First-principles data

[DD-r²SCAN] diamond cubic Si (Fd-3m), interstitial Fe, in its lowest form at each charge: elastic dipole P at charge 0, with Pij = P δij (positive for expansion of the host) = 0.4 eV